First-principles data

formula & space group & theory & remark & result \\
\hline
lead cobalt tungstate & C2/m & r2SCAN+rVV10 & - & largest atom-resolved magnetic moment 2.58 μ_B; magnetization 0.00 T; energy of the lowest non-ferromagnetic order relative to the ferromagnetic state -15 meV per magnetic atom \\
KGe2V3O9 & P63/mmc & r2SCAN+U & - & largest atom-resolved magnetic moment 1.49 μ_B; magnetization 0.00 T; energy of the lowest non-ferromagnetic order relative to the ferromagnetic state -4 meV per magnetic atom \\
CuGa$_2$(SeO$_3$)$_4$ & P2$_1$/c & r2SCAN+U+rVV10 & the magnetic order is undecided & largest atom-resolved magnetic moment 0.73 μ_B; magnetization 0.00 T; energy of the lowest non-ferromagnetic order relative to the ferromagnetic state 0.0 meV per magnetic atom \\
WFeP & Pnma & r2SCAN & the magnetic order is undecided & largest atom-resolved magnetic moment 0.17 μ_B; magnetization 0.00 T; modulus of the electron spin polarization P(E$_F$) 0.00 %; energy of the lowest non-ferromagnetic order relative to the ferromagnetic state -3 meV per magnetic atom \\
Ag$_3$V$_4$O$_{12}$ & P1 & r2SCAN+U & - & largest atom-resolved magnetic moment 0.36 μ_B; magnetization 0.00 T; energy of the lowest non-ferromagnetic order relative to the ferromagnetic state -1 meV per magnetic atom \\
Sr$_7$PdSn$_8$F$_{48}$ & Fm-3m & r2SCAN0 & the magnetic order is undecided & largest atom-resolved magnetic moment 1.59 μ_B; magnetization 0.02 T \\
BiWO$_2$ & P2/c & r2SCAN & the magnetic order is undecided & largest atom-resolved magnetic moment 0.61 μ_B; magnetization 0.00 T; modulus of the electron spin polarization P(E$_F$) 0.00 % \\
Ag$_3$Ni$_3$TeO$_8$ & C2/m & r2SCAN & the magnetic order is undecided & largest atom-resolved magnetic moment 1.61 μ_B; magnetization 0.07 T; modulus of the electron spin polarization P(E$_F$) 40 %; energy of the lowest non-ferromagnetic order relative to the ferromagnetic state 0.0 meV per magnetic atom \\
Hf15Ti16FeAl16 & P-3m1 & r2SCAN & - & largest atom-resolved magnetic moment 3.02 μ_B; magnetization 0.00 T; modulus of the electron spin polarization P(E$_F$) 0.00 %; energy of the lowest non-ferromagnetic order relative to the ferromagnetic state -47 meV per magnetic atom \\
Ti$_5$Ir & C2/m & r2SCAN & the magnetic order is undecided & largest atom-resolved magnetic moment 0.28 μ_B; magnetization 0.00 T; modulus of the electron spin polarization P(E$_F$) 0.00 %; energy of the lowest non-ferromagnetic order relative to the ferromagnetic state -4 meV per magnetic atom \\
Cr$_3$Al & Pm-3n & r2SCAN & - & largest atom-resolved magnetic moment 2.94 μ_B; magnetization 0.00 T; modulus of the electron spin polarization P(E$_F$) 0.00 %; energy of the lowest non-ferromagnetic order relative to the ferromagnetic state -157 meV per magnetic atom \\
BaGdO$_2$ & R-3m & BEEF-vdW & the magnetic order is undecided & largest atom-resolved magnetic moment 6.77 μ_B; magnetization 0.00 T; modulus of the electron spin polarization P(E$_F$) 0.00 %; energy of the lowest non-ferromagnetic order relative to the ferromagnetic state -4 meV per magnetic atom \\